DFT results

Formula; Symmetry; Theory; Result
MgSrPI (01-13); P3m1, no. 156; r2SCAN meta-GGA; surface energy γ 0.36 J/m^2
omega-Hf; -; r2SCAN meta-GGA; formation energy per atom 0.03 eV/atom
SnPbK2IBrCl4; P-1, no. 2; r²SCAN+rVV10; calculated VBM–CBM gap 2.22 eV
GaPd2NiSi2; Pnma, no. 62; r2SCAN meta-GGA; formation energy per atom -0.50 eV/atom
Si19C20; P31m, no. 157; r2SCAN meta-GGA; formation energy per atom -0.25 eV/atom
Sm9Fe8Ge12O48; P1; r²SCAN+U; formation energy per atom -2.46 eV/atom
Sn4TiO10; P-1, no. 2; r²SCANh; calculated VBM–CBM gap 3.63 eV
SnSrTe2; Pmn21, no. 31; r2SCAN meta-GGA; "density 5.36 g/cm³; energy relative to the most stable decomposition products 29 meV atom⁻¹; cohesive energy E_c 3.52 eV/atom"